SOGGA predicts that tetragonal YC2 in I4/mmm has a wavenumber of the lowest-lying optical phonon at the Brillouin zone centre (negative if imaginary) of 347.4 1/cm.
r2SCAN predicts that SrHfN2 in R-3m (on the lattice of CaHfN2) has a wavenumber of the lowest-lying optical phonon at the Brillouin zone centre (negative if imaginary) of 130.5 1/cm.
PBEsol gives TaGe2 in P6222 (at 20 GPa) a wavenumber of the lowest-lying optical phonon at the Brillouin zone centre (negative if imaginary) of 79.99 1/cm.
HSE06 predicts that Pb4CdS3Se2 in I4mm (+2.25% biaxial strain in the (110) plane) has a wavenumber of the lowest-lying optical phonon at the Brillouin zone centre (negative if imaginary) of -72.67 1/cm.
PBEsol predicts that Hf2Mo2CN3 in P4/mmm has a wavenumber of the lowest-lying optical phonon at the Brillouin zone centre (negative if imaginary) of -192.0 1/cm.
HSE06 predicts that Mg4PdSn in I422 (on the lattice of Mg4PdAl) has a wavenumber of the lowest-lying optical phonon at the Brillouin zone centre (negative if imaginary) of 87.70 1/cm.
CHGNet 0.3.0 (machine-learned potential) gives Co5Pd in P-3m1 a wavenumber of the lowest-lying optical phonon at the Brillouin zone centre (negative if imaginary) of -62.72 1/cm.
MACE-MPA-0 (machine-learned potential) gives SrTi2C2 in I4/mmm a wavenumber of the lowest-lying optical phonon at the Brillouin zone centre (negative if imaginary) of 24.96 1/cm.
PET-OMat-S (machine-learned potential) gives Li2AlIrO4 in P2/m a wavenumber of the lowest-lying optical phonon at the Brillouin zone centre (negative if imaginary) of 118.5 1/cm.
PET-MAD-S 1.6 (machine-learned potential) predicts that FrLuO2 in P63/mmc has a wavenumber of the lowest-lying optical phonon at the Brillouin zone centre (negative if imaginary) of 30.12 1/cm.
r2SCAN predicts that Mg4SnSe5 in Immm has a wavenumber of the lowest-lying optical phonon at the Brillouin zone centre (negative if imaginary) of 63.66 1/cm.
SevenNet-0 (machine-learned potential) predicts that ordered Si0.5Sn0.25Ge0.25 in Cc has a wavenumber of the lowest-lying optical phonon at the Brillouin zone centre (negative if imaginary) of 75.62 1/cm.
HSE06 gives Pd5Hf in Cmmm (on the lattice of Pd5Zn) a wavenumber of the lowest-lying optical phonon at the Brillouin zone centre (negative if imaginary) of 107.4 1/cm.
PBEsol gives sinoite (Si2N2O) (-1.6% biaxial strain in the (100) plane) a wavenumber of the lowest-lying optical phonon at the Brillouin zone centre (negative if imaginary) of 198.8 1/cm, an average lattice thermal conductivity at 300 K of 81.58 W/mK and a κl,avg (300 K, no isotope scattering) of 82.77 W/mK.
PBE0 predicts that ordered In0.4Al0.6P in I-4m2 (at 2 GPa) has a wavenumber of the lowest-lying optical phonon at the Brillouin zone centre (negative if imaginary) of 61.27 1/cm.
SevenNet-0 (machine-learned potential) predicts that Ag2In in Cmcm (-0.75% biaxial strain in the (001) plane) has a wavenumber of the lowest-lying optical phonon at the Brillouin zone centre (negative if imaginary) of 42.35 1/cm.
MACE-MPA-0 (machine-learned potential) predicts that Ba2AlTaO6 in P4/mmm has a wavenumber of the lowest-lying optical phonon at the Brillouin zone centre (negative if imaginary) of 56.92 1/cm.
PET-OMAD-S (machine-learned potential) predicts that CaAuCu in Imm2 has a wavenumber of the lowest-lying optical phonon at the Brillouin zone centre (negative if imaginary) of 64.53 1/cm.
PBEsol gives InGa2Al3As6 in P3m1 (+1.5% biaxial strain in the (0001) plane) a wavenumber of the lowest-lying optical phonon at the Brillouin zone centre (negative if imaginary) of 33.62 1/cm.
PBEsol gives Ca6ZrSe8 in Fm-3m (-2.25% biaxial strain in the (001) plane) a wavenumber of the lowest-lying optical phonon at the Brillouin zone centre (negative if imaginary) of 69.26 1/cm.
PBEsol gives Ag2TeI4 in I4/m a wavenumber of the lowest-lying optical phonon at the Brillouin zone centre (negative if imaginary) of 34.13 1/cm, a mean electronic dielectric constant ε∞ of 7.321 and a direction-averaged n(0) of 2.706.
r2SCAN gives Cs2La2SSe3 in P3m1 (-0.75% biaxial strain in the (0001) plane) a wavenumber of the lowest-lying optical phonon at the Brillouin zone centre (negative if imaginary) of 31.75 1/cm, a mean electronic dielectric constant ε∞ of 4.730, a direction-averaged n(0) of 2.175 and a birefringence n∥ − n⊥ relative to the optic axis of -0.175.
r²SCAN+D3(BJ)-ATM predicts that CsYBiH in P3m1 (on the lattice of CsInBiH) has a wavenumber of the lowest-lying optical phonon at the Brillouin zone centre (negative if imaginary) of 56.17 1/cm, a mean electronic dielectric constant ε∞ of 5.888, a direction-averaged n(0) of 2.427 and a birefringence n∥ − n⊥ relative to the optic axis of -0.334.
r2SCAN predicts that L12 TiAl3 in Pm-3m (+3% shear strain between [110] and [001]) has a wavenumber of the lowest-lying optical phonon at the Brillouin zone centre (negative if imaginary) of 268.1 1/cm.
r2SCAN gives α-cristobalite GeO2 in P41212 a wavenumber of the lowest-lying optical phonon at the Brillouin zone centre (negative if imaginary) of 71.53 1/cm.
PET-OMat-S (machine-learned potential) predicts that Rb2VI3F in Immm (on the lattice of K2VI3F) has a wavenumber of the lowest-lying optical phonon at the Brillouin zone centre (negative if imaginary) of 28.69 1/cm.
r2SCAN gives La2AgAuIn2Ga4 in C2 (-0.8% biaxial strain in the (001) plane) a wavenumber of the lowest-lying optical phonon at the Brillouin zone centre (negative if imaginary) of 45.53 1/cm.
PBEsol predicts that Ca2AuZn3 in Cm has a wavenumber of the lowest-lying optical phonon at the Brillouin zone centre (negative if imaginary) of 76.57 1/cm, a total EPC strength λ of 0.411 and a mean free path le of conduction electrons at 300 K of 5.795 nm.
r²SCAN+D3(BJ) predicts that Sc4O4I3Br in Cm has a wavenumber of the lowest-lying optical phonon at the Brillouin zone centre (negative if imaginary) of 26.09 1/cm.
r2SCAN gives TaNb3C2Sb2 in P3m1 a wavenumber of the lowest-lying optical phonon at the Brillouin zone centre (negative if imaginary) of 78.24 1/cm.
HSE06 gives InGa3AlN5 in R3m (+1.6% biaxial strain in the (0001) plane, other dimensions held) a wavenumber of the lowest-lying optical phonon at the Brillouin zone centre (negative if imaginary) of 72.87 1/cm.
rVV10 predicts that CSe2 in C2/c has a wavenumber of the lowest-lying optical phonon at the Brillouin zone centre (negative if imaginary) of 41.10 1/cm.